Calculated properties

## Ti8CN7 in Cmmm, +1% biaxial strain in the (001) plane
PET-OMat-S (machine-learned potential) results
E_strain: 3.430 meV per atom
average in-plane stress (σxx + σyy)/2 (tensile > 0): 5.522 GPa

## trigonal Se, -0.5% (0001) biaxial strain
r2SCAN+rVV10 results
E_strain: 0.176 meV per atom
average in-plane stress (σxx + σyy)/2 (tensile > 0): -0.108 GPa

## zincblende InSb in F-43m, under uniaxial strain of +0.5% in the [111] direction
r2SCAN+rVV10 results
E_strain: 0.194 meV per atom
uniaxial stress (+ tensile, − compressive): 0.355 GPa

## monoclinic Si5C3 in Cm, -2.4% (001) biaxial strain
Tersoff (force field) results
E_strain: 14.17 meV per atom
average in-plane stress (σxx + σyy)/2 (tensile > 0): -7.966 GPa